Computed values

TmWO4Cl (P-1) was studied in r²SCAN, where its c_v at 298 K equals 0.303 J/(g K). Zn3InGaO6 (#160) was studied in r2SCAN + spin-orbit coupling, where its undoped a-axis Seebeck coefficient at 900 K equals -652 μV/K and its undoped c-axis Seebeck coefficient at 900 K equals -908 μV/K. Ga8SbAs7 (#216) was studied in r²SCAN, where its Fröhlich-model mass m* of valence-band holes equals 0.33 mₑ and its electron Fröhlich mass equals 0.042 mₑ. titanium dioxide-II (#60) was studied in r²SCAN, where its c_v at 298 K equals 0.691 J/(g K). Mobile electrons in stannous sulfate (#2) was studied in r2SCAN + spin-orbit coupling, where its 300 K Seebeck coefficient when doped to 1e+18 carriers per cubic centimeter equals -521 μV/K, its 300 K Seebeck coefficient when doped to 1e+19 carriers per cubic centimeter equals -325 μV/K, its 300 K Seebeck coefficient when doped to 1e+20 carriers per cubic centimeter equals -148 μV/K and its 300 K Seebeck coefficient when doped to 1e+21 carriers per cubic centimeter equals -54 μV/K. Within r²SCAN, YCu6O8Br (#225) (remark: without LO-TO splitting) is found to have a highest-frequency Γ mode without LO–TO splitting of 583 cm-1. Within r2SCAN+rVV10 and r2SCAN, TlSmS2 (#166) is found to have a position of the strongest infrared absorption band of 173 cm-1, an intensity of the strongest infrared line of 1344 km/mol, a total infrared absorption intensity of 2010 km/mol and a highest polar LO phonon frequency of 284 cm-1. SrPdWO6 (#149) was studied in r²SCAN (remark: signs depend on the cell's orientation), where its d14 equals -6.5 pC/N and its d22 equals -3.1 pC/N. Within r²SCAN, AgAuSe4 (#13) (temperature: 300 K) is found to have a v_median of heat carriers along the axis of smallest κ of 1.0 km/s and a median relaxation time of heat-carrying phonons along the lowest-κ direction of 23 ps. Within r²SCAN, LaOS (#64) is found to have a La rms displacement from equilibrium along a, ⟨u_a²⟩^(1/2), at 298 K of 0.076 Å, a square root of the b-axis mean-square displacement of La at 298 K of 0.072 Å, an rms displacement of La along c at 298 K of 0.072 Å, an O rms displacement from equilibrium along a, ⟨u_a²⟩^(1/2), at 298 K of 0.095 Å, a square root of the b-axis mean-square displacement of O at 298 K of 0.081 Å and an rms displacement of O along c at 298 K of 0.082 Å. Mobile electrons in calcium digermanide (#186) was studied in r2SCAN + spin-orbit coupling (remark: The undoped crystal's own electrons and holes change the coefficient by 10 μV/K or more up to 10²¹ per cm³ at 300 K, up to 10²¹ at 600 K and up to 10²¹ at 900 K, and the second set's often at heavier doping and lower temperature too. Those values hang on the overlap, and on giving electrons and holes the same relaxation time. r2SCAN can close a real gap. HSE06 gives these bands no gap), where its 600 K Seebeck coefficient when doped to 1e+18 carriers per cubic centimeter equals -67 μV/K, its 600 K Seebeck coefficient when doped to 1e+19 carriers per cubic centimeter equals -67 μV/K, its 600 K Seebeck coefficient when doped to 1e+20 carriers per cubic centimeter equals -72 μV/K and its 600 K Seebeck coefficient when doped to 1e+21 carriers per cubic centimeter equals -68 μV/K. Within r2SCAN+U, thallium manganese chloride (#62) (remark: without LO-TO splitting) is found to have a highest-frequency Γ mode without LO–TO splitting of 289 cm-1. Within r2SCAN+rVV10 and r2SCAN, ZnIn2Te2S2 (#1) (remark: signs depend on the cell's orientation) is found to have a piezoelectric tensor component e11 of 0.06 C/m², a piezoelectric tensor component e12 of 0.06 C/m², a piezoelectric tensor component e13 of 0.06 C/m², a piezoelectric tensor component e14 of 0.14 C/m², a piezoelectric tensor component e15 of -0.06 C/m² and a piezoelectric tensor component e16 of -0.01 C/m². Within r2SCAN + spin-orbit coupling, mobile electrons in AgZnGaTe3 (#8) (remark: The undoped crystal's own electrons and holes change the coefficient by 10 μV/K or more up to 10¹⁸ per cm³ at 600 K and up to 10¹⁹ at 900 K, and the second set's often at heavier doping and lower temperature too. Those values hang on the gap, and on giving electrons and holes the same relaxation time. r2SCAN usually makes a gap too narrow. HSE06 gives these bands a gap of 0.83 eV) is found to have a 300 K Seebeck coefficient when doped to 1e+18 carriers per cubic centimeter of -233 μV/K, a 300 K Seebeck coefficient when doped to 1e+19 carriers per cubic centimeter of -136 μV/K and a 300 K Seebeck coefficient when doped to 1e+20 carriers per cubic centimeter of -69 μV/K. ScAlIrO6 (#163) (temperature: 300 K) was studied in r²SCAN, where its wavenumber below which vibrational modes carry 50% of the heat current equals 73 cm-1 and its wavenumber below which vibrational modes carry 90% of the heat current equals 185 cm-1. Within r²SCAN, Gd3RuO7 (#36) (temperature: 300 K) is found to have a v_median of heat carriers along the axis of smallest κ of 1.6 km/s and a median relaxation time of heat-carrying phonons along the lowest-κ direction of 2.5 ps.